Simulation summary

According to r²SCAN+rVV10, orthorhombic C8H8Cl2N4Zn (Ccce, No. 68) (remark: without LO-TO splitting) has a highest Γ-point phonon frequency of 3206 cm⁻¹.

According to r²SCAN+U, triclinic NiCo3F8 (P1, No. 1) (remark: without LO-TO splitting) has a highest Γ-point phonon frequency of 587 cm⁻¹.

According to r2SCAN meta-GGA, NdPd2Si2 (I4/mmm) (remark: without LO-TO splitting) has a highest Γ-point phonon frequency of 394 cm⁻¹.

At the r²SCAN+rVV10 level, tetragonal Rb2CuAuBr6 (I4/mmm, No. 139) (remark: without LO-TO splitting) shows a highest Γ-point phonon frequency of 284 cm⁻¹.

At the r2SCAN meta-GGA level, orthorhombic Cs2LiAsO4 (Cmc21, No. 36) (remark: without LO-TO splitting) shows a highest Γ-point phonon frequency of 844 cm⁻¹.

At the r²SCAN+U level, Na3Fe(PO4)2 (C2/c) (remark: without LO-TO splitting) shows a highest Γ-point phonon frequency of 1175 cm⁻¹.

At the r²SCAN+rVV10 level, Cs3Fe2S4 (Pnma) (remark: without LO-TO splitting) shows a highest Γ-point phonon frequency of 363 cm⁻¹.

According to r2SCAN meta-GGA, monoclinic calcium monoaluminate (P21, No. 4) (remark: without LO-TO splitting) has a highest Γ-point phonon frequency of 895 cm⁻¹.

According to r²SCAN+rVV10, alpha-technetium(III) chloride (remark: without LO-TO splitting) has a highest Γ-point phonon frequency of 394 cm⁻¹.

At the r2SCAN meta-GGA level, orthorhombic Na3MoO4F (Pnma, No. 62) (remark: without LO-TO splitting) shows a highest Γ-point phonon frequency of 934 cm⁻¹.

At the r²SCAN+U level, tetragonal Nd4Ni3O8 (I4/mmm, No. 139) (remark: without LO-TO splitting) shows a highest Γ-point phonon frequency of 558 cm⁻¹.

At the r²SCAN+rVV10 level, monoclinic Rb2In2As2O (C2/m, No. 12) (remark: without LO-TO splitting) shows a highest Γ-point phonon frequency of 591 cm⁻¹.